Simulation summary

Compound & Space group & Theory & Calculated band gap [eV] \\
\hline
MgVRu2 & P4/mmm & DFT-r2SCAN & 0.00 \\